DFT results

Q: What does r2SCAN give for CuGaAl (F-43m) (remark: without LO-TO splitting)?
A: The top zone-centre optical mode is 267 cm^-1.

Q: What does PBEsol+D3(BJ) give for GaAl3As2Sb2 (P3m1) (remark: without LO-TO splitting)?
A: The top zone-centre optical mode is 370 cm^-1.